DFT results

[BEEF-vdW] ZnCd3S3Te (P3m1, no. 156), under biaxial strain of +3% in the (0001) plane, other dimensions fixed: energy difference ΔE with respect to the unstrained lattice = 12.67 meV per atom, mean in-plane stress (negative in compression) = 2.569 GPa